Mg<sub>2</sub>GeSiO<sub>6</sub> (R3), (0001) biaxial strain, ε<sub>∥</sub> = -3.6%, ε<sub>⊥</sub> = 0 by DFT (PBEsol) -> effective mass of electrons 0.44 mₑ
Al<sub>3</sub>GaIn<sub>2</sub>N<sub>6</sub> (Cm), -1.5% (001) biaxial strain by DFT (PBE) -> effective mass of electrons 0.19 mₑ
RbPF6 (R-3) by DFT-LDA -> effective mass of electrons 0.57 mₑ
orthorhombic TiLa<sub>2</sub>O<sub>5</sub>, -2% (001) biaxial strain by DFT (PBEsol) -> effective mass of electrons 2.05 mₑ
AlGaMgSe<sub>4</sub> (I-4) by r2SCAN meta-GGA -> effective mass of electrons 0.24 mₑ
TiHfO<sub>4</sub> (I-4m2) by DFT (PBEsol) (remark: doubtful) -> effective mass of electrons 0.75 mₑ
Sn<sub>3</sub>GeSi<sub>2</sub>N<sub>8</sub> (Pm), +1.6% (010) biaxial strain by PBE+D3(BJ) -> effective mass of electrons 0.22 mₑ
TiO<sub>2</sub>-II by mBJ (remark: doubtful) -> effective mass of electrons 1.79 mₑ [measured: TiO2 (anatase, I41/amd): electron mass 1 m_e (smallest effective mass, slightly oxygen-deficient)]
KScTi2O6 (P4/mmm) by DFT (PBE) (remark: doubtful) -> effective mass of electrons 0.59 mₑ
ZnTe (P6<sub>3</sub>mc) by DFT (PBEsol) -> effective mass of electrons 0.09 mₑ [measured: ZnTe (F-43m): electron mass 0.124 m_e]
ZnBaNF (P4/nmm) by revPBE -> effective mass of electrons 0.33 mₑ
NbCsO<sub>3</sub> (Amm2) by DFT (PBEsol) -> effective mass of electrons 1.77 mₑ
PdPtRb<sub>4</sub>F<sub>12</sub> (R-3m), external pressure of 3 GPa by DFT (PBE) -> effective mass of electrons 3.71 mₑ
Zn<sub>4</sub>SSe<sub>2</sub>Te (P3m1) by PBE+D3(BJ) -> effective mass of electrons 0.11 mₑ
ScGaLu<sub>2</sub>O<sub>6</sub> (P-6m2), under uniaxial strain of +4.5% in the [1-100] direction, other dimensions fixed by vdW-DF2 -> effective mass of electrons 0.91 mₑ
alpha-CsCl by DFT (PBE) -> effective mass of electrons 0.36 mₑ